Simulation summary

formula; case; theory; remark; barrier to the wall stepping through the defect in the more favourable direction [eV]; migration barrier for the domain-wall step through the defect, harder direction [eV]; overall migration barrier of the domain wall past the defect in the easier direction [eV]; overall migration barrier of the domain wall past the defect in the harder direction [eV]
substitutional Mg on the Al site at the 180° domain wall lying in the (21-30) plane of wurtzite AlN; IDB* with kinks 2.5 u.c. apart, migration step = shift of the existing kinks, q = -1, A_wall = 82 Å² per defect; r2SCAN on r2SCAN+rVV10 geometries; "not checked against measurements; uncorrected for its images' field, which can attract the wall"; 0.913; 0.920; 1.127; 1.179